Simulation summary

When the band of the rock of CH3 bonded to Si (mixed with the antisymmetric Si-C stretch of CH3 bonded to Si; motion of the slab's own bonds; the 2nd highest in wavenumber of 3 such; 6 modes per cell) at the reacting site after the step O-H* + SiMe3(NMe2) → O-SiMe3* + HNMe2 on α-cristobalite SiO2(101) with OSi(CH3)3 and OH surface densities of 2.4 and 2.4 nm⁻², respectively (cell area 1.6 nm²) is calculated with r2SCAN+rVV10 (remark: such values missed their lab check in r2SCAN+rVV10; one of several forms of this termination; the product may have lower forms; less sure, as it couples to atoms that were held), the harmonic vibrational frequency of the band's lowest mode is 754 cm⁻¹, the harmonic wavenumber of the highest mode in the band is 799 cm⁻¹, the harmonic wavenumber for polarization perpendicular to the surface is 784 cm⁻¹ and the harmonic frequency for in-plane polarization is 778 cm⁻¹.
We ran r2SCAN+rVV10 on rutile TiO2 with 1 Be for Ti and 2 Sb for Ti in 16 formula units (lowest arrangement found, stress-free, space group P1, the ideal rutile cell's axes a ≤ b) (remark: this method missed its lab check; the rutile cell is partly reconstructed; the rutile cell can't hold a distortion that may lower it; the cell is polar, so this may be a frozen ferroelectric's response; undoped rutile TiO2 comes out much too soft) and found that its frequency of the soft mode polarized along a is 80 cm⁻¹, its soft TO mode frequency for E ∥ b is 80 cm⁻¹, its c-axis soft-mode frequency is 77 cm⁻¹, its Δε_soft/ε_ion along a is 0.34, its fractional soft-mode contribution to ε_ion along b is 0.13 and its Δε_soft/ε_ion along c is 0.46.